DFT results

Crystal, Symmetry, Case, Functional, Remark, Result
amorphous InGaZnO4, -, "O atom (neighbours Ga at 1.81 Å (which has 4 O), Zn at 1.97 Å (5 O), In at 2.10 Å (4 O); 3.81 Å from the defect) at interstitial H (charge -1; as H on metal; nearest metals Ga at 1.8 Å, In at 2.0 Å, Zn at 2.3 Å, Ga at 2.9 Å and In at 3.2 Å)", HSE06 on r2SCAN geometries, such values missed their lab check; a learned potential made the glass; usually not the lowest form at this charge; includes a lasting rearrangement of the glass, ¹⁷O QCC (C_Q) 5.32 MHz; ηQ 0.49
trimethyl(pyrrolidino)silane adsorbed on α-cristobalite SiO2(101) with 2.4 OSiMe3 and 2.4 OH per nm², -, 0.61 intact molecules per nm², HSE06-D3//r2SCAN+rVV10, "not checked against measurements; distant slab atoms move, so it may depend on the cell's size; one of several forms of this termination", "adsorption energy, defined as E(adsorbate/surface) − E(surface) − E(free adsorbate) -0.69 eV"
HfO2, Pca21, "vacancy of O, in its lowest form at each charge", HSE06, not checked against measurements, "V_rel (q = 0) -2.0 Å^3; biaxial strain coefficient of the formation energy, (001) plane, tensile strain positive, charge state q = 0 13 meV/%; ∂E_form/∂ε for [100] uniaxial loading with free lateral relaxation, tensile strain positive, charge 0 7 meV/%"
bare Ru(0001) slab, -, "tricarbonyl(2,3-dimethylbutadiene)ruthenium adsorbed on a full inhibitor layer of 3-hexyne (bound by hexyne → C6H9* + ½ H2; 3.2 per nm²), less one molecule per cell,, slab cell with a surface area of 1.57 nm²", optB88-vdW//r2SCAN+rVV10, "not checked against measurements; the adsorbed precursor has a lower state, perhaps behind a barrier", E_ads of the molecule (negative = bound) -0.67 eV
"(OH + H)/Si(100)-(2×1) (one pair per dimer, all OH on one side of the row)", -, "surface Si atom (bonded to H and 2 Si, and to C of the adsorbate; 1.4 Å below the adsorbate-free surface's top heavy atom) beside reacted CO2 (inserted into a surface Si-Si bond), adsorbate coverage of 0.85 per nm²", r2SCAN on r2SCAN+rVV10 geometries, other products may be lower, "Si Bader charge (ground state) 1.21 e; Bader charge on Si in the core-hole state, including the charge of the hole 0.04 e"